| Compound | Method | Hole mass in the lightest direction [mₑ] | Hole mass in the heaviest direction [mₑ] | Holes' distance to the next band at their edge [eV] | Electrons' least distance to the next band, among the states near their edge [eV] | Holes' least distance to the next band, among the states near their edge [eV] |
|---|---|---|---|---|---|---|
| gahnite (Al2O4Zn) | a calculation of effective masses (r2SCAN on HSE06's structure, without spin-orbit coupling) | 1.84 | 1.84 | 0.00 | 3.28 | 0.00 |